{"formula": "trinickel silicide", "sg": "Pm-3m, No. 221", "case": "Cu3Au-type (L1_2), tensile loading in the [110] direction, zero transverse and shear stresses", "xc": "DFT (r2SCAN)", "remark": "past the first instability in r2SCAN", "ΔV/V0 at 5% tensile strain [%]": 2.1, "ΔV/V0 at 7.5% tensile strain [%]": 2.9, "ΔV/V0 at 8.1% tensile strain [%]": 3.0, "ΔV/V0 at 8.8% tensile strain [%]": 3.1, "ΔV/V0 at 9.3% tensile strain [%]": 3.2, "ΔV/V0 at 10% tensile strain [%]": 3.3}
{"formula": "a shorted capacitor of wurtzite Al0.67Sc0.33N (0001) between Nb(111) electrodes", "case": "8 cation planes thick, ordered alloy with zigzag chains of the rarer cation, bcc Nb strained to fit the film, abrupt single-domain model", "xc": "r2SCAN+rVV10", "remark": "not checked against measurements; the electrode is strained by up to 5.3%", "normalized out-of-plane polarization P/P_bulk in the middle of the film [%]": 100}
{"formula": "Al2La", "sg": "Fd-3m, No. 227", "case": "randomly distributed Al vacancies, 9% of Al sites, equivalent to 5.9 per 100 total lattice sites", "xc": "DFT (PBEsol)", "RMS atomic displacement from lattice sites [angstrom]": 0.04, "largest principal lattice strain in any cell vs. the perfect crystal at the same volume (±2 points) [%]": 0.2}
{"formula": "rutile titanium(IV) oxide", "sg": "P4_2/mnm, No. 136", "case": "Ir_Ti defect, charge 0, spin 1/2, about C2h symmetry, nucleus: Ir with 6 O at 1.96 to 2.02 Å, part of the defect and with the most spin", "xc": "r2SCAN on HSE06 geometries", "remark": "transition-metal guests' couplings missed their lab check; the orbital term is left out, and may be large; the isotropic part lacks core polarization; in a test radical the isotropic part was over 25% off the all-electron value", "anisotropic ¹⁹³Ir hyperfine constant b (A∥ = a + 2b) [MHz]": -17.2}
{"formula": "Zn substituting for Hf near the a-HfO2/a-InGaZnO4 interface", "case": "at a depth of 2.6 Å in amorphous HfO2 from interface 2, 6-fold coordinated by O", "xc": "TASK", "remark": "one site in one model; a metastable level in HSE06; the glass itself may hold the carrier; includes a wider rearrangement of the stack; the same calculation in HSE06 missed its lab check", "Et − Ev (0/-1), a-InGaZnO4 [eV]": 0.74}
{"formula": "a-InGaZnO4 obtained at a quenching rate of 3 K ps⁻¹", "case": "Zn atom (bonded to 4 O; 3.70 Å from the defect) at an O vacancy (charge +2; the missing O was bonded to 1 Ga and 2 Zn; nearest metals Zn at 2.2 Å, Ga at 2.7 Å, Zn at 2.8 Å, Zn at 3.0 Å and Ga at 3.5 Å)", "xc": "LAK on r2SCAN geometries", "remark": "such values missed their lab check; a learned potential made the glass; includes a lasting rearrangement of the glass", "C_Q (e²qQ/h) of ⁶⁷Zn [MHz]": 30.5}
{"formula": "one P atom on free-standing monolayer 1H-WS2 with one S vacancy in the upper face", "xc": "r2SCAN+rVV10", "remark": "r2SCAN+rVV10 missed the one such barrier measured; bonds of the sheet break open; new bonds form within the sheet; a lower path may be missing", "energy at the permeation saddle point (free-atom limit taken as zero) [eV]": 2.21, "transition-state energy for passing through, relative to an adatom on the pristine sheet [eV]": 2.79}
{"formula": "amorphous Ga-Zn mixed oxide with a molar Ga-to-Zn ratio of 1:5", "case": "Zn atom (bonded to 4 O; 3.76 Å from the defect) at an O vacancy holding one H (charge +1; as H on metal; the missing O was bonded to 4 Zn; nearest metals Zn at 1.8 Å, Zn at 1.9 Å, Zn at 2.6 Å, Zn at 2.7 Å and Zn at 3.1 Å)", "xc": "LAK on r2SCAN geometries", "remark": "such values missed their lab check; a learned potential made the glass", "C_Q (e²qQ/h) of ⁶⁷Zn [MHz]": -18.3}
{"formula": "O vacancy near the interface of monoclinic HfO2 with its (001) face on amorphous SiO2", "case": "m-HfO2 side of interface 2, defect-interface separation 0.8 Å", "xc": "HISS", "remark": "one site in one model; shallow levels aren't counted; a lower state of another sort isn't counted", "equilibrium defect charge state for EF at the monoclinic HfO2 VBM [e]": 2, "stable charge state at EF = E_CBM of monoclinic HfO2 [e]": -1}
{"formula": "P63mc phase of ZnO incorporating 2.6×10²¹ Mn atoms per cm³ in place of 6.25% of its Zn atoms", "case": "periodically repeated neutral dopants, lattice constants fixed at the undoped r2SCAN values, no SOC", "xc": "HSE06 on r2SCAN geometries", "remark": "not checked against measurements; the valence band edge is ill-defined", "doping-induced shift of the lowest level of the split valence band edge (majority spin) [eV]": -0.131, "majority-spin spectral weight of the lowest VBM sublevel [%]": 62, "dopant-induced shift ΔE of the second-lowest sublevel of the majority-spin valence-band edge [eV]": 0.931, "majority-spin spectral weight of the second-lowest level of the split valence band edge [%]": 28}
{"formula": "polar orthorhombic zirconium(IV) oxide", "case": "Fe_i defect", "xc": "DFT (r2SCAN)", "nearest-neighbour Fe–O distance, charge state +5 [angstrom]": 1.80, "nearest-neighbour Fe–O distance, charge state +4 [angstrom]": 1.82, "nearest-neighbour Fe–O distance, charge state +3 [angstrom]": 1.84, "nearest-neighbour Fe–O distance, charge state +1 [angstrom]": 1.91, "nearest-neighbour Fe–O distance, charge state -1 [angstrom]": 1.94, "nearest-neighbour Fe–O distance, charge state -2 [angstrom]": 1.89}
{"formula": "β-Si3N4(0001) (NH2: 6.0 nm⁻², NH: 6.0 nm⁻²)", "case": "etch step (*N)2(*NH)Si(OH) + H2O(g) + NH3(g) → (*N)(*NH)Si(OH)2 + *NH + NH3(g) (H2O breaking the Si-N back bond (to *N), with NH3 as the proton's relay), periodic slab with a lateral area of 1.50 nm²", "xc": "HSE06-D3(BJ)//r2SCAN+rVV10 with a ωB97M-V cluster correction", "remark": "not checked against measurements; a better way to the gas may need less", "energy required to desorb the volatile reaction product [eV]": 0.31}
{"formula": "the reaction Ir(MeCp)(chd)* + O* → Ir(MeCp)* + cyclo[CH(O)CHCH2CH2CHCH]* on Ir(100)", "case": "chd: 1,3-cyclohexadiene", "xc": "harmonic transition-state theory on optB88-vdW//rev-vdW-DF2", "remark": "the same calculation in rev-vdW-DF2 missed its lab check on barriers; an adsorbate's ring lies on the surface, and has nearly left its metal; the path may rise further; the barrier may be far too high, as the path may not begin at the reactant's lowest pose; only an estimate, as no saddle converged", "log10 of the site-normalized forward rate constant in s⁻¹ at unit coverages, 200 °C": -1.2, "log10 of the site-normalized forward rate constant in s⁻¹ at unit coverages, 300 °C": 1.2, "log10 of the site-normalized forward rate constant in s⁻¹ at unit coverages, 400 °C": 3.0}
{"formula": "aqueous cleavage of the Si-Ge bond of Si(OH)-Ge at a corner of a ten-atom cage cut from silicon and capped with H, as on a (111) face, with Si elsewhere (a cluster model of SiGe) by OH⁻", "case": "3 more waters included explicitly, 1 mol dm⁻³ etchant, proceeds directly with no adduct", "xc": "ωB97M-V/SMD//B3LYP-D4", "remark": "this method missed its lab check", "ΔG of the reactant complex vs. separated reactants (25 °C) [kJ/mol]": -18.1, "Gibbs free energy ΔG of transition state 1 (where Si–O forms, Si–Ge breaks and H is transferred) relative to the reactants at infinite separation at 25 °C [kJ/mol]": 41.4, "Gibbs free energy change from the separated reactants to the bond-cleaved intermediate bearing a new group on the central atom at 25 °C [kJ/mol]": -21.5, "G(TS2) − G(separated reactants) for H transfer at 25 °C [kJ/mol]": 4.0, "G(product complex) − G(separated reactants) at 25 °C [kJ/mol]": -67.8}
{"formula": "diamond cubic elemental silicon", "case": "(Fe_i + Au_Si) complex, q = -1, S = 2, approx. Cs point group", "xc": "DD-PBE0 on HSE06 geometries", "remark": "the ground state is unsure", "total net spin on gold atoms [electrons]": 0.15, "total net spin on iron atoms [electrons]": 2.64, "total net spin on silicon atoms [electrons]": 1.22}
{"formula": "the reaction Mo(N(CH3)2)4* → Mo(CH3NCH2)(N(CH3)2)3* + H* on Mo(321) precovered with 5.4 Si per nm²", "case": "1.67 nm² cell", "xc": "harmonic transition-state theory on optB88-vdW//rev-vdW-DF2", "remark": "the same calculation in rev-vdW-DF2 missed its lab check on clean surfaces' barriers; may be too fast, as any rise to the separated fragments isn't counted", "log10(kf/s⁻¹) at 200 °C": 7.6, "log10(kf/s⁻¹) at 300 °C": 8.6, "log10(kf/s⁻¹) at 400 °C": 9.3, "log10 of the reactive uptake coefficient per gas-surface collision at T = 300 °C": 0.0}
{"formula": "O vacancy near the interface of a-Al2O3 on In2O3(001) in the bixbyite (Ia-3) structure", "case": "at a depth of 3.0 Å in amorphous Al2O3 from interface 1, 3-fold coordinated by Al", "xc": "hybrid DFT (HSE06)", "remark": "one site in one model; one charge is only metastable; not converged with the cell's size; a lower structure may be missing; this method missed its lab check; includes rebonding", "vertical level above valence band of bixbyite In2O3 (charge +1 to +2) [eV]": 0.90, "ionic relaxation energy in charge state +2 after a vertical transition from charge state +1 [eV]": 4.44, "ΔQ (+2/+1) [amu^½ Å]": 18.7}
{"formula": "protolytic cleavage of a ligand from AlH(CH3)2 by (CH3)2NNH2 yielding Al(CH3N(CH3)NH)(CH3)2 and H2 in the gas phase", "xc": "ωB97X-D3(BJ)", "length of the newly formed Al–N bond in the first product [angstrom]": 1.84, "Mayer bond order (MBO) of the newly formed Al–N bond in the first product": 1.35, "Hirshfeld charge of Al in the first product [e]": 0.50, "internuclear distance R(H–H) of the bond created in the second product [angstrom]": 0.76, "Mayer bond index for the second product's new H-H bond": 1.00}
{"formula": "rutile tin(IV) oxide", "sg": "P4_2/mnm, No. 136", "case": "Tc_Sn defect, charge +2, spin 1/2, about D2h symmetry, nucleus: Sn with 6 O at 2.04 to 2.14 Å, 3.21 Å from the atom with the most spin, mean of 2 alike", "xc": "hybrid DFT (HSE06)", "remark": "the isotropic part lacks core polarization", "A(¹¹⁹Sn) principal value (smallest in magnitude) [MHz]": -568, "¹¹⁹Sn HFC tensor principal value (second largest in magnitude) [MHz]": -572, "largest-magnitude principal value of the ¹¹⁹Sn hyperfine tensor [MHz]": -631}
{"formula": "aqueous oxidation of the Si-Si bond of Si(OH)3-SiH2BH3⁻ (a cluster model of boron-doped silicon) by H2O2", "case": "extra explicit H2O: 3, etchant: 1 mol/L, mechanism: one-step oxidation", "xc": "LC-ωPBE-D3(BJ)/SMD//B3LYP-D4", "remark": "this method missed its lab check; the change with temperature is unreliable", "log10 of the per-bond transition state theory rate in s⁻¹ at 80 °C in 1 M etchant": -10.0}
{"formula": "Co(CO)3(NO) on the Si-terminated (111) surface of CoSi2 precovered with 8.1 Cl/nm²", "case": "simulation cell of 1.12 nm² in the surface plane", "xc": "optB88-vdW//rev-vdW-DF2", "remark": "the same calculation in rev-vdW-DF2 missed its lab check on clean surfaces; the surface itself rearranges", "adsorption energy, with more negative values meaning stronger binding [eV]": -0.43, "adsorption energy difference from the bare surface (positive if weaker) [eV]": 0.09}
{"formula": "single-layer ZrSe2 stacked on polar single-layer Al2Se3 with the α-In2Se3 structure", "case": "ZrSe2 (1×1) on the four-coordinate face of the polar monolayer (1×1), the latter strained to match and polarized toward the interface", "xc": "HSE06 on r2SCAN+rVV10 geometries", "remark": "not checked against measurements", "ΔEv (ZrSe2 edge minus polar-layer edge) [eV]": -0.863, "energy of the highest ZrSe2 valence state with respect to the vacuum underneath the polar layer [eV]": -8.064, "CBM of ZrSe2 relative to the CBM of the polar layer [eV]": -2.097, "vacuum-aligned CBM of ZrSe2 (vacuum reference below the polar layer) [eV]": -6.872}
{"formula": "F diffusion into the Si/Ti-terminated TiSi(210) surface", "case": "axes b < c < a, 1.0 F atoms/nm², from its most stable site on the surface to that up to 2.15 Å deep", "xc": "BEEF-vdW + harmonic transition-state theory on rescaled rev-vdW-DF2 geometries and vibrations", "remark": "not checked against measurements", "base-10 logarithm of the rate constant in s⁻¹ at 200 °C": -23.5, "base-10 logarithm of the rate constant in s⁻¹ at 300 °C": -17.3, "base-10 logarithm of the rate constant in s⁻¹ at 400 °C": -12.9}
{"formula": "non-crystalline In–Ga–Zn oxide with [In]:[Ga]:[Zn] = 4:1:1", "case": "O atom (bonded to 2 In and 1 Zn; 2.88 Å from the defect) at an O vacancy holding one H (charge -1; as H on metal; the missing O was bonded to 4 In; nearest metals In at 1.8 Å, In at 2.1 Å, In at 2.5 Å, In at 2.5 Å and Ga at 3.4 Å)", "xc": "DFT (r2SCAN)", "remark": "not checked against measurements; a learned potential made the glass; it may ionize in a larger cell; metals trap two of the electrons, and in HSE06 such forms are almost never as stable as charge +1; without the cell's charged background, about 0.2 eV higher per unit of positive charge; with the core hole its sign may differ", "O 1s binding energy shift in the initial-state approximation, relative to the O mean in the pristine film [eV]": -0.27, "initial-state chemical shift of the O 1s XPS binding energy from the same atom's defect-free value [eV]": 0.06}